DFT results

We ran r2SCAN ΔSCF on r2SCAN+rVV10 geometries on a Sn atom (in C6H18N3O3Sn; bonded to 3 N, and to O of the surface) of the adsorbed product of the step O-Sn(NMe2)3* + O3 → O-Sn(NMe2)2(NMeCH2-OOOH)* (earlier: Sn(NMe2)4 binds at O-H and loses NMe2 as HNMe2) on α-cristobalite SiO<sub>2</sub>(101) slab with single (Q3) silanols at a coverage of 4.9 nm⁻² (surface concentration Γ = 0.61 nm⁻²) (remark: not checked against measurements; the product may have lower forms) and found that its core-level Sn 3d5/2 binding-energy shift (relative to Sn bonded to 4 N in gaseous Sn(NMe2)4) is 1.33 eV, its initial-state part of the Sn 3d5/2 shift (relative to Sn bonded to 4 N in gaseous Sn(NMe2)4) is 1.82 eV and its final-state (screening) part of the Sn 3d5/2 shift (relative to Sn bonded to 4 N in gaseous Sn(NMe2)4) is -0.49 eV.
We ran HSE06 ΔSCF on r2SCAN+rVV10 geometries on a Sn atom (bonded to 4 O) of gaseous tetramethoxotin (Sn(OMe)4) (isolated molecule) and found that its core-level Sn 3d5/2 binding-energy shift (relative to Sn bonded to 4 C in gaseous SnMe4) is 1.73 eV.